| Formula | System | Method | Remark | Result |
|---|---|---|---|---|
| cyclo[CH2CH2CH2CH2CH]* + * → cyclo[CH2CH2CH2CHCH]* + H* over Rh(100) | - | harmonic transition-state theory on rev-vdW-DF2 | this method missed its lab check on barriers | log10 of the forward rate constant in s⁻¹ (200 °C) 11.4; log10 of the forward rate constant in s⁻¹ (300 °C) 11.6; log10 of the forward rate constant in s⁻¹ (400 °C) 11.8; log10 of the backward rate constant in s⁻¹ (300 °C, per site at unit coverages) 6.4 |
| hydroxylated (001)-oriented monoclinic ZrO2 with 7.5 bridging OH nm⁻², plus 0.9 adsorbed HF nm⁻² | surface area of 1.07 nm² per cell | r2SCAN+rVV10 | - | mean Bader charge before the modification (surface O bonded to 1 H of the added atoms) -1.25 e; mean Bader charge after the modification (surface O bonded to 1 H of the added atoms) -1.28 e; mean length of the intact back bonds to Zr before the modification (surface O bonded to 1 H of the added atoms) 1.991 Å; mean length of the intact back bonds to Zr after the modification (surface O bonded to 1 H of the added atoms) 2.179 Å |
| the aqueous oxidation of the Si-H bond of Si(CH3)3-H (a cluster model of hydrogen-rich SiC or SiCO) by peracetic acid | 3 further explicit waters, etchant at 1 mol/L, one-step oxidation | LC-ωPBE-D3(BJ)/SMD//B3LYP-D4 | this method missed its lab check | Gibbs energy of the reactant complex relative to the separated reactants (25 °C) 21.2 kJ/mol; Gibbs energy of the transition state relative to the separated reactants (Si-O forms, H-O forms, Si-H breaks, O-O breaks and 2 H transfers, 25 °C) 146.7 kJ/mol; Gibbs energy of the product complex relative to the separated reactants (25 °C) -425.6 kJ/mol |
| polar orthorhombic (Pca21) Hf0.5Zr0.5O2 with Er on 6.25% of the cation sites and compensating vacancies on 1.56% of the O sites | (111) film, +2% biaxial strain, Hf15Zr15Er2O63 SQS cell, homogeneous polarization switching with polar and spacer layers interchanged | HSE06 on r2SCAN+rVV10 geometries | 4f levels left out | computed band gap (at the transition state) 5.19 eV |